Computed values

Li2GeO3 (Cmc21), (100) surface by r²SCAN+rVV10 => electron affinity Eea calculated with a semilocal XC functional 1.88 eV, semilocal ionisation potential IP = E_vac − EV 6.48 eV
Ba(IO3)2 (C2/c), (110) surface by r²SCAN (remark: about 0.7 eV more on a face of like energy) => electron affinity Eea calculated with a semilocal XC functional 2.27 eV, semilocal ionisation potential IP = E_vac − EV 6.48 eV
Rb₂WO₄ (001) surface (C2/m) by r²SCAN+rVV10 (remark: about 1.8 eV less on a face of like energy) => electron affinity Eea calculated with a semilocal XC functional 1.56 eV, semilocal ionisation potential IP = E_vac − EV 6.79 eV
Bi₂O₂Se (001) surface (I4/mmm) by r²SCAN+rVV10 (remark: about 1.1 eV less on a face of like energy) => electron affinity Eea calculated with a semilocal XC functional 4.66 eV, semilocal ionisation potential IP = E_vac − EV 5.51 eV; vs experiment: Bi2O2Se (I4/mmm): ionisation energy 5.1 eV (n-type, valence band level)